{"compound": "amorphous InGaZnO4 of low density (5.53 g/cm³)", "system": "In atom (bonded to 5 O; 3.92 Å from the defect) at an O vacancy holding one H (charge -1; as H on metal; the missing O was bonded to 1 Ga and 2 Zn; nearest metals Ga at 1.8 Å, Zn at 2.1 Å, Zn at 2.6 Å, In at 2.9 Å and Ga at 3.1 Å)", "method": "r²SCAN", "remark": "such values missed their lab check, which had only other elements; a learned potential made the glass; the structure isn't a minimum in HSE06; it may ionize in a larger cell; metals trap two of the electrons, and in HSE06 such forms are almost never as stable as charge +1; includes a lasting rearrangement of the glass", "¹¹⁵In NMR quadrupolar coupling parameter C_Q [MHz]": 160, "EFG asymmetry parameter η": 0.48}
{"compound": "a-InZnO (In:Zn = 1:3)", "system": "In atom (bonded to 5 O and 1 H; to 5 O without the defect; 1.87 Å from the defect) at interstitial H (charge -1; as H on metal; nearest metals Zn at 1.7 Å, In at 1.9 Å, Zn at 2.6 Å, Zn at 2.8 Å and Zn at 3.2 Å)", "method": "LAK on r²SCAN geometries", "remark": "such values missed their lab check, which had only other elements; a learned potential made the glass; usually not the lowest form at this charge", "¹¹⁵In NMR quadrupolar coupling parameter C_Q [MHz]": 202}